Simulation summary

HSE06 on r2SCAN geometries run on amorphous InGaZnO4 (cooled at 270 K/ps), In atom (bonded to 7 O; 2.78 Å from the defect) at interstitial H (charge +1; as a hydroxyl; nearest metals In at 2.6 Å, In at 2.7 Å, In at 2.8 Å, Ga at 2.8 Å and Zn at 2.9 Å) (remark: such values missed their lab check, which had only other elements; a learned potential made the glass; includes a lasting rearrangement of the glass) finished: quadrupole coupling C_Q of ¹¹⁵In = -130 MHz
LAK on r2SCAN geometries run on In2O3 in the amorphous phase, In atom (bonded to 6 O; 3.69 Å from the defect) at interstitial H (charge -1; as a hydroxyl; nearest metals In at 2.7 Å, In at 2.9 Å, In at 2.9 Å, In at 3.0 Å and In at 3.2 Å) (remark: such values missed their lab check, which had only other elements; a learned potential made the glass; the structure isn't a minimum in HSE06; it may ionize in a larger cell; metals trap two of the electrons, and in HSE06 such forms are almost never as stable as charge +1; includes a lasting rearrangement of the glass) finished: quadrupole coupling C_Q of ¹¹⁵In = 310 MHz
r2SCAN run on amorphous indium gallium zinc oxide with an atomic ratio of In:Ga:Zn = 3:1:1, In atom (bonded to 6 O at 2.12 to 2.32 Å), undefected host, quenched structure no. 2 (remark: such values missed their lab check, which had only other elements; a learned potential made the glass) finished: quadrupole coupling C_Q of ¹¹⁵In = -199 MHz, field-gradient asymmetry η = 0.72
r2SCAN run on amorphous In-Ga-Zn oxide (In:Ga:Zn = 4:1:1), In atom (bonded to 6 O; 2.62 Å from the defect) at interstitial H (charge -1; as a hydroxyl; nearest metals Zn at 2.3 Å, In at 2.5 Å, In at 2.6 Å, In at 2.6 Å and In at 2.8 Å) (remark: such values missed their lab check, which had only other elements; a learned potential made the glass; it may ionize in a larger cell; metals trap two of the electrons, and in HSE06 such forms are almost never as stable as charge +1; the sign means little, as η is near 1) finished: quadrupole coupling C_Q of ¹¹⁵In = -119 MHz, field-gradient asymmetry η = 0.93
LAK on r2SCAN geometries run on amorphous indium gallium zinc oxide with an atomic ratio of In:Ga:Zn = 3:1:2, In atom (bonded to 5 O at 2.06 to 2.22 Å), undefected host, quenched structure no. 6 (remark: such values missed their lab check, which had only other elements; a learned potential made the glass) finished: quadrupole coupling C_Q of ¹¹⁵In = -113 MHz
LAK on r2SCAN geometries run on amorphous In-Ga-Zn oxide (In:Ga:Zn = 10:1:1), In atom (bonded to 6 O; 3.64 Å from the defect) at interstitial H (charge -1; as H on metal; nearest metals In at 1.9 Å, In at 2.2 Å, In at 2.6 Å, In at 3.2 Å and In at 3.3 Å) (remark: such values missed their lab check, which had only other elements; a learned potential made the glass; usually not the lowest form at this charge) finished: quadrupole coupling C_Q of ¹¹⁵In = 276 MHz
LAK on r2SCAN geometries run on a-InZnO (In:Zn = 2:1), In atom (neighbours O at 2.04, 2.18, 2.24 and 2.30 Å; H at 1.81 Å; nearest metal In at 3.31 Å; 1.81 Å from the defect) at an O vacancy holding one H (charge +1; as H on metal; the missing O was bonded to 3 In; nearest metals In at 1.8 Å, In at 2.1 Å, In at 3.5 Å, In at 3.6 Å and In at 3.6 Å) (remark: such values missed their lab check, which had only other elements; a learned potential made the glass; includes a lasting rearrangement of the glass) finished: quadrupole coupling C_Q of ¹¹⁵In = -286 MHz, field-gradient asymmetry η = 0.21
r2SCAN run on amorphous indium gallium zinc oxide with an atomic ratio of In:Ga:Zn = 2:1:1, In atom (bonded to 4 O and 1 H; to 5 O without the defect; 2.41 Å from the defect) at an O vacancy holding one H (charge +1; as H on metal; the missing O was bonded to 3 In and 1 Zn; nearest metals Zn at 1.9 Å, In at 2.1 Å, In at 2.5 Å, In at 2.6 Å and Zn at 3.5 Å) (remark: such values missed their lab check, which had only other elements; a learned potential made the glass) finished: quadrupole coupling C_Q of ¹¹⁵In = 292 MHz, field-gradient asymmetry η = 0.73
LAK on r2SCAN geometries run on a-InGaO (In:Ga = 3:1), In atom (bonded to 6 O at 2.09 to 2.39 Å) (the higher in coupling of 2 such), undefected host, quenched structure no. 2 (remark: such values missed their lab check, which had only other elements; a learned potential made the glass) finished: quadrupole coupling C_Q of ¹¹⁵In = 163 MHz
LAK on r2SCAN geometries run on amorphous indium gallium zinc oxide with an atomic ratio of In:Ga:Zn = 5:1:3, In atom (bonded to 6 O; 2.55 Å from the defect) at interstitial H (charge -1; as a hydroxyl; nearest metals Ga at 2.4 Å, Ga at 2.5 Å, In at 2.6 Å, Zn at 3.0 Å and In at 3.1 Å) (remark: such values missed their lab check, which had only other elements; a learned potential made the glass; it may ionize in a larger cell; metals trap two of the electrons, and in HSE06 such forms are almost never as stable as charge +1; includes a lasting rearrangement of the glass) finished: quadrupole coupling C_Q of ¹¹⁵In = -106 MHz
r2SCAN run on amorphous In-Ga-Zn oxide (In:Ga:Zn = 4:2:3), In atom (bonded to 6 O; 3.03 Å from the defect) at interstitial H (charge +1; as a hydroxyl; nearest metals Zn at 2.3 Å, Zn at 2.4 Å, Zn at 2.4 Å, In at 2.5 Å and Ga at 3.0 Å) (remark: such values missed their lab check, which had only other elements; a learned potential made the glass) finished: quadrupole coupling C_Q of ¹¹⁵In = 81 MHz, field-gradient asymmetry η = 0.30